Simulation summary

[SevenNet-0 (machine-learned potential)] Ca₄AuCu (I422, No. 97), biaxial ε_∥ = +2%, (001) plane: cell volume per atom = 29.7 Å^3/atom
[LDA] CuGaSeTe (I2₁2₁2₁, No. 24), biaxial ε_∥ = +2.4%, (100) plane: cell volume per atom = 24.2 Å^3/atom
[HSE06] Ti₃MoRu₂ (Cmmm, No. 65): cell volume per atom = 14.6 Å^3/atom
[HSEsol] Sc₂HfPt₂ (P3̄m1, No. 164): cell volume per atom = 20.1 Å^3/atom